Formula; Symmetry; System; Method; Calculated bandgap [eV]
AcLaTl2Te3Se; C2/m; -1% biaxial strain in the (001) plane; PBE0; 2.42